compound  system  method  remark  log10 of the forward rate constant in s⁻¹ (200 °C, per site at unit coverages)  log10 of the forward rate constant in s⁻¹ (300 °C, per site at unit coverages)  log10 of the forward rate constant in s⁻¹ (400 °C, per site at unit coverages)
reaction Mo(CH2CHCH2)Cp(CO)2* + O* → Mo(CH2CHCH2)Cp(CO)* + CO2* on Mo(110) precovered with 4.6 O per nm²  cell cross-section 1.75 nm^2  harmonic transition-state theory on r2SCAN+rVV10//rev-vdW-DF2  the same calculation in rev-vdW-DF2 missed its lab check on clean surfaces' barriers; the barrier may be too high, as the path starts above the reactants' lowest state; may be too fast, as any rise to the separated fragments isn't counted  -15.9  -10.8  -7.3